Calculated properties

amorphous In-Ga-Zn-O (In:Ga:Zn = 1:3:2), Zn atom (bonded to 4 O; to 5 O without the defect; 3.16 Å from the defect) at an O vacancy with one H 2.5 Å away (charge -1; as H on metal; the missing O was bonded to 2 In, 1 Ga and 1 Zn; the metals nearest to the vacant site are In at 1.8 Å, In at 1.9 Å, Ga at 2.3 Å, Zn at 2.5 Å and Zn at 3.7 Å)
functional: r2SCAN
remark: such values missed their lab check; a learned potential made the glass; metals trap two of the electrons, and in HSE06 such forms are almost never as stable as charge +1; the sign means little, as η is near 1
C_Q (e²qQ/h) of ⁶⁷Zn: -21.5 MHz
η$_Q$: 0.99

wurtzite GaN, K$_{\mathrm{Ga}}$, charge -1, spin 1/2, about Cs symmetry, nucleus: Ga with 4 N at 1.93 to 1.94 Å, 1.94 Å from the atom with the most spin, mean of 2 alike
functional: DD-PBE0 on HSE06 geometries
⁶⁹Ga quadrupole coupling constant: 16.5 MHz
spin-up minus spin-down electron count in the atom's Voronoi cell: -0.007 electrons

the reaction CH3CH2OH* → CH3CHOH* + H* on Rh(111) precovered with 1.3 hfac per nm², 1.57 nm² cell, hfac: hexafluoroacetylacetonate
functional: harmonic transition-state theory on rev-vdW-DF2
remark: this method missed its lab check on clean surfaces' barriers
log10 of the forward rate coefficient in s⁻¹ at 200 °C: 5.7
log10 of the forward rate coefficient in s⁻¹ at 300 °C: 7.0
log10 of the forward rate coefficient in s⁻¹ at 400 °C: 7.8
log10 of the reverse reaction rate per site in s⁻¹ at unit coverages and 300 °C: 6.5

GaAlAs$_2$ (space group P-4m2) in which Be replaces 6.25% of the Ga atoms (6.8×10²⁰ cm⁻³), ordered alloy phase, periodic dopants in the neutral charge state, lattice vectors of the r2SCAN-relaxed undoped host
functional: r2SCAN
remark: not checked against measurements
Δ(E$_V$ − E$_F$) due to SOC for the undoped host with rigid bands at the same hole concentration p: 0.087 eV

ordered Hf$_{0.5}$Zr$_{0.5}$O$_2$ (Pc, No. 7), Al$_{\mathrm{Zr}}$-W$_{\mathrm{Hf}}$ pair, polar orthorhombic phase, Hf and Zr in alternate (001) planes, charge -2, spin 3/2, about C1 symmetry, nucleus: Hf with 7 O at 2.05 to 2.23 Å, 3.44 Å from the atom with the most spin
functional: DD-PBE0 on HSE06 geometries
remark: hardly checked against measurements for such a metal; the isotropic part lacks core polarization
¹⁷⁷Hf Fermi contact hyperfine interaction: 5.67 MHz
¹⁷⁷Hf dipolar HFC A$_{dip}$ (A∥ = A$_{iso}$ + 2A_dip): 0.24 MHz

tetragonal SrTiO$_3$, Mg$_{\mathrm{Ti}}$-H$_{\mathrm{i}}$ pair, charge -1, atom: O with 1 H at 0.98 Å, 1 Mg at 2.08 Å, 1 Ti at 2.08 Å and 4 Sr at 2.63 to 3.00 Å, 1.0 Å from the defect
functional: r2SCAN
QTAIM atomic charge of O in the ground state: -1.40 e
Δq$_{Bader}$(O) relative to the pristine bulk: -0.09 e

Zn_i in amorphous Ga$_2$O$_3$, q = +2 e, Fermi level in mid-gap, arithmetic mean over the global-minimum sites of the cells
functional: HSE06 on r2SCAN geometries
remark: not checked against measurements; a learned potential made the glass
solution energy (atomic Zn reference): -3.94 eV

gas-phase dissociative ionization e⁻ + Me2S → SMe⁺ (rearranged) + CH3 + 2 e⁻, parent molecule: dimethyl sulfide
functional: PBE0-D3(BJ)//ωB97X-D3(BJ)
remark: not checked against measurements
thermodynamic threshold (T = 0 K): 11.04 eV

gaseous GaMe(NEt2), name: (diethylamido)(methyl)gallium
functional: G0W0@ωB97X-D3(BJ)//ωB97X-D3(BJ)
remark: not checked against measurements
E$_B$ of occupied level 19 (numbered from the HOMO, degenerate levels grouped): 25.2 eV
E$_B$ of occupied level 20 (numbered from the HOMO, degenerate levels grouped): 25.4 eV
E$_B$ of occupied level 21 (numbered from the HOMO, degenerate levels grouped): 27.3 eV

gas-phase reaction Rh(C5Me5)(chd) + NH3 → Rh(NH2)(chd) + C5Me5H, chd: 1,3-cyclohexadiene
functional: PBE0-D3(BJ)
remark: not checked against measurements
entropy of reaction at 298 K and 1 bar: 52 J/(mol K)

ZrN (Fm$\bar{3}$m, No. 225), vacancy-assisted Sc migration, replacing zirconium, with a zirconium-site vacancy as its partner
functional: r2SCAN
Bader charge on Sc in the most stable configuration: 1.79 e
m_Sc, lowest-energy state: 0 μB
relaxation volume in the lowest-energy state: -4.6 Å^3
nearest scandium-nitrogen separation in the lowest-energy state: 2.22 angstrom

dissociation of adsorbed AlBr$_2$ into adsorbed AlBr and Br on W(110)
functional: optB88-vdW//rev-vdW-DF2
remark: the same calculation in rev-vdW-DF2 missed its lab check; a bond is so stretched that an adsorbate may be little more than its pieces
activation barrier relative to the adsorbed reactant: 0.00 eV

(100) face of bare copper, ordered monolayer of the amine C10H6F17N (R-NH2 → RNH2*, R = 1H,1H,2H,2H-perfluorodecyl), Γ = 2.25 molecules nm⁻², 1/cell
functional: rev-vdW-DF2
remark: this kind of calculation missed its lab check
film thickness from the topmost atom of the uncoated substrate to the topmost atom of the monolayer, ignoring hydrogen: 9.8 angstrom

GaMe3 adsorbed on fluorinated monoclinic ZrO2(001), with 7.5 bridging F per nm², coverage 0.93 per nm², intact
functional: r2SCAN+rVV10
shortest C(adsorbate)-Zr(surface) bond length: 2.60 angstrom
shortest Ga(adsorbate)-O(surface) bond length: 2.04 angstrom
largest adsorption-induced change in Ga-C bond length: 0.125 angstrom

zincblende GaP (F$\bar{4}$3m, No. 216), Cr$_{\mathrm{Ga}}$, defect charge -1, spin magnetic moment 4 μ$_B$
functional: r2SCAN
remark: rough, as its electronic state depends on the k-points
Cr off-centering distance d$_{off}$: 0.06 angstrom

Ti_i in amorphous La$_2$O$_3$, q = +4 e, Fermi level in mid-gap, arithmetic mean over the global-minimum sites of the cells
functional: r2SCAN
remark: not checked against measurements; a learned potential made the glass; the glass settled further in some cells
insertion energy relative to bulk Ti: -5.54 eV
solution energy (atomic Ti reference): -10.19 eV

hydroxylated α-cristobalite SiO$_2$(101) (single silanols, 4.9 OH/nm²), band of the wag of CH2 bonded to C and Si (mixed with the rock of CH3 bonded to C; one mode per cell) at the reacting site after the step O-H* + Si(nPr)Cl3 → O-Si(nPr)Cl2* + HCl, cell covering 1.6 square nanometres
functional: r2SCAN+rVV10
remark: not checked against measurements; the product may have lower forms
integrated IR absorption intensity per cell, polarised along the surface normal: 3.8 km/mol

MgF$_2$(110) facet, ligand transfer F* + SiCl4 → Cl* + SiFCl3, which hands Cl to a top Mg atom (originally bonded to 5 F), simulation cell with a 1.58 nm² cross-section parallel to the surface
functional: ωB97M-V//r2SCAN+rVV10
remark: not checked against measurements
energy of the most strongly bound state found relative to the separated reactants: -1.11 eV

monoclinic (P21/c) HfO2 with La on 12.5% of the cation sites and F on 6.25% of the anion sites, stress-free, one quasi-random Hf28La4O60F4 cell
functional: HSE06
remark: not checked against measurements
average ion-clamped dielectric constant ε$_∞$: 4.12

bilayer of H-MoSTe (S-Mo-Te from the bottom) on H-MoSTe (Te-Mo-S from the bottom) in AbA CbC stacking, site order: bottom to top, uppercase = anion
functional: rev-vdW-DF2 with spin-orbit coupling
remark: not checked against measurements
VBM at Γ relative to the vacuum level above: -3.773 eV
layer 1 character of the valence-band maximum (bottom layer = 1): 50 %
layer 2 character of the valence-band maximum (bottom layer = 1): 50 %
conduction band minimum at 0.56 of the way along Γ–K relative to the top vacuum level: -3.602 eV
layer 1 character of the conduction-band minimum (bottom layer = 1): 50 %
layer 2 character of the conduction-band minimum (bottom layer = 1): 50 %

TiO$_2$ (P4$_2$/mnm, No. 136), rutile type, tensile loading in the [100] direction, transverse and shear stresses relaxed
functional: PBEsol
remark: the same calculation in r2SCAN missed its lab check; in r2SCAN an instability sets in before the peak
ideal tensile strength (ITS, first local maximum in true stress): 32.3 GPa

(0001) face of beta-Si$_3$N$_4$ carrying 6.0 NH$_2$ sites and 6.0 NH sites per nm², band of the Si-N stretch of NH2 bonded to Si (one mode per cell) at the reacting site after the step N-Hf(NH2)(NMe2)2* + NH3 → N-Hf(NH2)2(NMe2)* + HNMe2 (earlier: Hf(NMe2)4 binds at N-H and loses NMe2 as HNMe2, then NH3 replaces the grafted group's NMe2 with NH2, releasing HNMe2), cell covering 1.5 square nanometres
functional: rev-vdW-DF2
remark: such values missed their lab check in r2SCAN+rVV10; the product may have lower forms
harm. freq.: 844 cm-1

Nb_Rh at the Σ5 (310)[001] STGB of CsCl-type RhAl, solute at the most compressed Rh site of the GB, 1 atom per 0.84 nm²
functional: r2SCAN
remark: not checked against measurements
E$_{seg}$ relative to a substitutional site in bulk RhAl (negative if bound): 0.01 eV

Ru(10$\bar{1}$0) surface carrying 13.1 adsorbed hydrogen atoms per nm², with no termination before adsorption, reaction 1/2 H2(g) → H(surface), simulation cell with a 0.92 nm² cross-section parallel to the surface
functional: r2SCAN+rVV10
remark: this method missed its lab check; r2SCAN+rVV10's magnetism here may be an artefact
average ΔE of reaction over the coverage range from zero to the present coverage: -0.61 eV
ΔE$_r$ averaged over the coverage interval starting at 8.7 nm⁻² and ending at this coverage: -0.53 eV